When CoAuS2 (R-3m) is calculated with r²SCAN, the average partial charge on cobalt by Bader partitioning is 0.81 e, the average partial charge on gold by Bader partitioning is 0.16 e and the average partial charge on sulfur by Bader partitioning is -0.49 e.
When Pd1 Rh2 Sn4 (No. 166) is calculated with r²SCAN (remark: metallic, and in good metals electrons carry most of the heat), the ratio of bulk modulus to shear modulus is 2.98, the longitudinal wave velocity is 4.39 km s⁻¹, the shear wave velocity is 2.12 km s⁻¹, the average acoustic velocity is 2.38 km s⁻¹, the Debye temperature (Θ$_{D}$) is 259 K and the κ$_{min}$ is 0.64 W m-1 K-1.
We ran r²SCAN on Sc2 Se3 (No. 15) and found that its theoretical smallest valence-to-conduction band separation at the same k-point is 1.14 eV. In the lab, Sc2 Se3 (Fddd) shows a band gap of 2.13 eV.
When Br4 Cs2 Ga1 Rb1 (No. 74) is calculated with r2SCAN+rVV10, the atomic volume is 40.6 Å³ per atom.